First-principles data

Within r2SCAN, CoSnS [P2_1/c] is found to have a bulk elastic modulus of 119 GPa. SrHfPd2 [P4/mmm] was studied in r2SCAN, where its nearest-neighbour bond length d(Hf–Pd) equals 2.80 Å and its nearest-neighbour bond length d(Sr–Pd) equals 3.34 Å. YbNi4Tl [F-43m] was studied in r2SCAN, where its L* value equals 80, its a* coordinate in CIELAB color space equals 4, its b* coordinate in CIELAB colour space equals 16 and its CIELAB chroma equals 17. ScAu3Al [C2/m] was studied in r2SCAN, where its nearest-neighbour bond length d(Au–Al) equals 2.69 Å and its nearest-neighbour bond length d(Sc–Au) equals 2.82 Å.